| formula | symmetry | case | functional | remark | result |
|---|---|---|---|---|---|
| AsFI2 | Cm | - | rev-vdW-DF2 | without LO-TO splitting | top optical phonon 498 cm-1 |
| Y2SSe2 | R3m | - | rev-vdW-DF2 | - | mean electron mass 0.67 m_e |
| Cs2RbSbF6 | Fm-3m | - | PET-OMAD-S (machine-learned potential) | - | volume 23 Å³/atom |
| Co2PdGeSi2 | P4/mmm | at 6 GPa | PBEsol+SOC | doubtful: the result may owe much to the strain of another method's geometry | density of states within about 0.2 eV of the Fermi level 0.621 states/eV per atom |
| Ba4Au2BiP | Pmmm | - | r2SCAN+D3(BJ) | doubtful: it includes the strain energy of another functional's geometry | energy of formation -1.0 eV/atom |
| Cd3PtGa3Ge2 | P-62m | at 9 GPa | HSEsol | doubtful | density of states within about 0.2 eV of the Fermi level 0.245 states/eV per atom |
| Fe2Pd8Ga | C2/m | - | PBEsol | - | density of states within about 0.4 eV of the Fermi level 0.757 states/eV per atom; spin polarisation near the Fermi level -41.03 %; largest spin moment on one atom 3.139 μB |
| scandium sesquioxide (Sc2O3) | Pbca | - | HSE06 | - | longest distance from O to its first shell of neighbours 2.207 Å |
| Sr2PdPt5Al4 | Cmmm | - | PBEsol | doubtful | density of states within about 0.4 eV of the Fermi level 0.263 states/eV per atom |
| Rb2SnCl4I2 | I4/mmm | - | LDA | - | median energy of the optical transitions 7.038 eV |
| In6AlAs6P | R3m | ε_biax = -1% in the (0001) plane | HSE06 | - | lattice constant a 4.207 Å; lattice constant c 73.30 Å; density 5.305 g/cm³; mean distance to the nearest neighbour 2.562 Å; shortest distance from As to its first shell of neighbours 2.536 Å; longest distance from As to its first shell of neighbours 2.647 Å |
| TaPt4Ni4 | I4/mmm | - | r2SCAN | - | density of states within about 0.2 eV of the Fermi level 0.852 states/eV per atom; spin polarisation near the Fermi level -54.52 %; largest spin moment on one atom 0.533 μB |